Computed values

single Mn atom adsorbed on clean GaAs(110) | transition-state theory on rev-vdW-DF2 with r2SCAN+rVV10's prefactor (remark: the same calculation in r2SCAN+rVV10 missed its lab check on barriers) | hopping rate per path in the second easiest direction at 25 °C: 2.6e-08 s⁻¹ | hopping rate per path in the second easiest direction at 100 °C: 0.00028 s⁻¹ | hopping rate per path in the second easiest direction at 250 °C: 11 s⁻¹ | hopping rate per path in the second easiest direction at 400 °C: 3900 s⁻¹
Na single adatom on anatase TiO2 (101), no adsorbates | transition-state theory on HSE06//r2SCAN+rVV10 with r2SCAN+rVV10's prefactor (remark: the same calculation in r2SCAN+rVV10 missed its lab check on barriers; the program warned about an electronic state) | hopping rate per path in the second easiest direction at 25 °C: 3.4e-05 s⁻¹ | hopping rate per path in the second easiest direction at 100 °C: 0.10 s⁻¹ | hopping rate per path in the second easiest direction at 250 °C: 1000 s⁻¹ | hopping rate per path in the second easiest direction at 400 °C: 160000 s⁻¹
Sb/c-TaN(100) (single adatom, clean distorted surface) | transition-state theory on RPBE with rev-vdW-DF2's prefactor (remark: the same calculation in r2SCAN+rVV10 missed its lab check on barriers; a soft, vacancy-free slab, unlike the real crystal) | hopping rate per path in the second easiest direction at 25 °C: 91000 s⁻¹ | hopping rate per path in the second easiest direction at 100 °C: 2.5e+06 s⁻¹ | hopping rate per path in the second easiest direction at 250 °C: 1.1e+08 s⁻¹ | hopping rate per path in the second easiest direction at 400 °C: 9.1e+08 s⁻¹